Simulation summary

Na₂Ca₅I₁₂ (C2/m) by r²SCAN -> theoretical density 3.74 g/cm3, ΔE vs. competing phases 28 meV/atom, atomisation energy per atom 3.21 eV/atom
Nb3Ru (P4/mmm) by r²SCAN -> ρ_ph(300 K) along the best-conducting direction (r2SCAN) 8.03 μΩ-cm, resistivity anisotropy ρ_max/ρ_min (r2SCAN) 1.28, phonon contribution to the electrical resistivity at 77 K (Ziman formula) 1.05 μΩ-cm, temperature coefficient of the phonon-limited resistivity at 300 K in r2SCAN 0.38 % per K, r2SCAN Drude scattering time τ at 300 K 15.5 fs, intraband plasma energy at the r2SCAN level 6.03 eV
LaHSe (P-6m2) by r²SCAN -> heat of formation -1.74 eV/atom
Ba₂PdZrO₆ (Fm-3m) by r²SCAN -> heat of formation -2.62 eV/atom
RbAlTiO₄ (Pmm2) by r²SCAN -> magnetic moment 0.00 Bohr magnetons per atom
Ba2CuScO4 (P4/mmm) by r²SCAN -> average volume per atom 17.0 A^3/atom
cation-ordered rock salt Li₃NbO₄, gap: G0W0 by the Bethe-Salpeter equation (on r²SCAN's bands) -> Bethe-Salpeter binding energy E_b of the first singlet exciton 1.295 eV, energy difference ΔE between the first non-dark singlet state and the lowest singlet state 190 meV, E(S_1) − E(T_1) 432.7 meV
Mg₂OsH₆ (P-3m1) by HSE -> calculated minimum direct energy gap 4.12 eV
elpasolite Cs₂NaYCl₆ by r²SCAN -> magnetic moment 0.00 Bohr magnetons per atom
KLi₂As (Fm-3m), gap: HSE06, wavelength: 589, thickness: 500 by an independent-particle absorption spectrum (PBE, shifted to HSE06's gap) -> calculated optical absorption edge minus bandgap 0.02 eV, polarization anisotropy of the absorption onset 0.00 eV, optical absorption coefficient α at 589 nm 0.00 per μm, photovoltaic efficiency limit for an absorber thickness of 500 nm 16.7 %
La2TaON3 (I4mm) by GGA-PBEsol -> heat of formation -1.95 eV/atom
CaIn2P2 (R-3m) by r²SCAN -> calculated E_g 0.79 eV
RbBrF₂ (R-3m) by r²SCAN+rVV10 -> theoretical density 3.24 g/cm3, ΔE vs. competing phases -6 meV/atom, atomisation energy per atom 2.91 eV/atom
LiBF₄ (I4₁/amd) by r²SCAN -> theoretical density 2.72 g/cm3, ΔE vs. competing phases 36 meV/atom, atomisation energy per atom 5.02 eV/atom [experiment: LiBF4 (P3121): density 1.967 g/cm³]
BaMgSi (Pnma) by r²SCAN -> ε_∞ (r2SCAN) 20.54
Na₃Br (P4/nmm) by r²SCAN+rVV10 -> magnetic moment 0.00 Bohr magnetons per atom